Calculated properties

Crystal; System; Theory; Remark; Decadic logarithm of the uptake rate ratio r(Cu(111))/r(SiO2) at 150 °C; Decadic logarithm of the uptake rate ratio r(Cu(111))/r(SiO2) at 250 °C; Decadic logarithm of the uptake rate ratio r(Cu(111))/r(SiO2) at 350 °C
Cu(111) (clean) vs. a-SiO2 (4.1 OH nm⁻²); "initial uptake of (diisopropylamino)silane after the inhibitor aniline (100 Pa; a full layer wherever it stays), gas-phase precursor at a pressure of 10 Pa"; transition-state theory on r2SCAN+rVV10 (no better than guessing on published processes); "this method missed its lab check on sticking probabilities; first steps on ideal surfaces, not a film's selectivity; one patch of a glass that a learned potential made; the reference surface relaxed to a lower form; the slab has a lower form; this approach missed its lab check on selectivity; uptake on Cu(111) is rough"; -42.7; -35.2; 1.2